When H interstitial near the m-ZrO₂(001)/a-SiO₂ interface (4.7 Å into the monoclinic ZrO2 from interface 1, bonded to 1 O at charge +1, bonded to 3 Zr at charge -1) is calculated with TASK (remark: one site in one model; a metastable level in HSE06; the H stays a proton, with its electrons on the stack's own atoms; the same calculation in HSE06 missed its lab check), the transition level above valence band of monoclinic ZrO2 (+1/0) is 4.64 eV and the transition level above valence band of monoclinic ZrO2 (0/-1) is 2.38 eV.